1. anatase titanium dioxide, interstitial platinum diffusion, path: the lowest for long-range travel, charge +2: r²SCAN (remark: not checked against measurements) lowest eigenvalue of the saddle-point elastic dipole tensor relative to the orientation-averaged ground state (positive for lattice expansion) -2.1 eV, intermediate principal value of the saddle-point elastic dipole tensor relative to the orientation-averaged ground state (positive = expansive) 4.8 eV, maximum eigenvalue of the elastic dipole difference P$_{saddle}$ − ⟨P$_{gs}$⟩, with ⟨ ⟩ the average over orientations (positive = expansive) 11.1 eV
2. alpha-alumina (R$\bar{3}$c, No. 167), interstitial platinum diffusion, path: the lowest for long-range travel, charge +2: HSE (remark: a change of spin could lower the barrier; a rival form or path lies close; the supercell may bias an open shell's anisotropy; not checked against measurements) lowest eigenvalue of the saddle-point elastic dipole tensor relative to the orientation-averaged ground state (positive for lattice expansion) -4.0 eV, intermediate principal value of the saddle-point elastic dipole tensor relative to the orientation-averaged ground state (positive = expansive) 7.0 eV, maximum eigenvalue of the elastic dipole difference P$_{saddle}$ − ⟨P$_{gs}$⟩, with ⟨ ⟩ the average over orientations (positive = expansive) 27.0 eV
3. hexagonal lanthanum oxide, lanthanum-vacancy-assisted migration of lanthanum-site calcium, path: the lowest for long-range travel within one plane, charge -4: HSE (remark: the pair may not be bound; a rival form or path lies close; not checked against measurements) lowest eigenvalue of the saddle-point elastic dipole tensor relative to the orientation-averaged ground state (positive for lattice expansion) 0.1 eV, intermediate principal value of the saddle-point elastic dipole tensor relative to the orientation-averaged ground state (positive = expansive) 6.6 eV, maximum eigenvalue of the elastic dipole difference P$_{saddle}$ − ⟨P$_{gs}$⟩, with ⟨ ⟩ the average over orientations (positive = expansive) 17.8 eV
4. rhombohedral perovskite lanthanum aluminate, interstitial arsenic diffusion, path: the lowest for long-range travel, charge +3: GGA-PBEsol (remark: rough, as the host's stress is far from linear; an unconfirmed saddle; not checked against measurements) lowest eigenvalue of the saddle-point elastic dipole tensor relative to the orientation-averaged ground state (positive for lattice expansion) -8.3 eV, intermediate principal value of the saddle-point elastic dipole tensor relative to the orientation-averaged ground state (positive = expansive) -2.0 eV, maximum eigenvalue of the elastic dipole difference P$_{saddle}$ − ⟨P$_{gs}$⟩, with ⟨ ⟩ the average over orientations (positive = expansive) 9.0 eV